* monoclinic HfO2, C–C defect pair (C(O)–C(O)), charge -1, spin 1/2, on the O site with 4 Hf at a mean 2.20 Å and the O site with 3 Hf at a mean 2.08 Å, about C1 symmetry, nucleus: Hf with 5 O at 2.03 to 2.21 Å and 2 C at 2.14 to 2.17 Å, 2.14 Å from the atom with the most spin: hybrid DFT (HSE06) (remark: hardly checked against measurements for such a metal; the orbital term is left out, and may be large; the isotropic part lacks core polarization) principal ¹⁷⁷Hf hyperfine value (smallest in size) -5.02 MHz, principal ¹⁷⁷Hf hyperfine value (middle in size) -8.11 MHz, principal ¹⁷⁷Hf hyperfine value (largest in size) -9.46 MHz
* ordered Hf0.5Zr0.5O2 in No. 7, La-for-Hf substitution (La(Hf)), polar orthorhombic phase, Hf and Zr in alternate (001) planes, charge 0, spin 1/2, about C1 symmetry, nucleus: Hf with 7 O at 2.02 to 2.23 Å, 2.2 Å from the atom with the most spin: hybrid DFT (HSE06) (remark: a lower, rearranged state exists; the defect's images may have set the spin's place; the isotropic part lacks core polarization) principal ¹⁷⁷Hf hyperfine value (smallest in size) -21.6 MHz, principal ¹⁷⁷Hf hyperfine value (middle in size) -22.8 MHz, principal ¹⁷⁷Hf hyperfine value (largest in size) -24.6 MHz